First-principles data

crystal, space group, case, theory, remark, calculated energy band gap [eV], experiment
SrCaTi2O6, "R3, rhombohedral", -, HSE06, -, 4.07, -
Li5OBr3, "Immm, orthorhombic", -, r2SCAN, -, 5.14, -
Ti2Nb3Tc, "P4/mmm, tetragonal", -, r2SCAN, -, 0.00, -
NaTiNSe, "Pmmn, orthorhombic", -, HSE06, -, 0.55, -
wurtsalt ZnZrN2, "P3m1, trigonal", -, r2SCAN, -, 2.48, -
SrCaSi, "P4/nmm, tetragonal", -, HSE06, -, 0.85, -
NH4Cl, "P-43m, cubic", -, DD-r2SCANH, -, 8.57, -
pyrochlore In2Ge2O7, -, -, DD-r2SCANH with spin-orbit coupling, -, 4.08, In2Ge2O7 (C2/m): band gap 4.43 eV
Ca2HgAs2, "Cmc21, orthorhombic", -, HSE06, -, 0.88, -
Cs3Sb2I3Br6, "P3m1, trigonal", -, HSE06, -, 2.17, -
WOBr3, "Immm, orthorhombic", -, HSE06, -, 1.21, -
YAgSe2, "R-3m, rhombohedral", -, HSE06, -, 2.51, -
PbI2, P-62m, -, DD-r2SCANH with spin-orbit coupling, -, 1.66, "PbI2 (hexagonal, P-3m1): band gap 2.57 eV"
NaInTeSe, "I212121, orthorhombic", -, HSE06, -, 2.22, -
KH3F4, "R3, rhombohedral", -, r2SCAN, -, 7.94, -
WCdAs2, "P-6m2, hexagonal", -, r2SCAN, -, 0.00, -
Ba2CdAs2, "Cmc21, orthorhombic", start: r²SCAN, GW (G0W0 from r2SCAN), -, 1.17, -
CaInBr3, "Cmcm, orthorhombic", -, HSE06, -, 3.70, -
YInSb2O8, "P-31m, trigonal", -, HSE06, -, 3.97, -
BaHBr, P4/nmm, -, HSE06, -, 4.10, -
K2PbO3, Cmc21, -, DD-r2SCANH with spin-orbit coupling, -, 4.00, -
CsLuZnSe3, "Cmcm, orthorhombic", -, HSE06, -, 3.18, -
DyTi2O5, Pbam, -, r2SCAN, 4f levels left out, 0.07, -
rocksalt KH, -, -, HSE06+D3, -, 4.53, -